HSE06 gives La2CrRu3P4 (P-4m2) a mean density of states in a window of roughly ±0.2 eV centred on E<sub>F</sub> of 0.347 states/eV per atom, a near-E<sub>F</sub> spin polarization of 1.61 % and a largest local magnetic moment (spin contribution) of 3.353 μ_B.
PBEsol+SOC predicts that intermetallic MoCoNi<sub>2</sub> (#123) has a mean density of states in a window of roughly ±0.2 eV centred on E<sub>F</sub> of 1.462 states/eV per atom.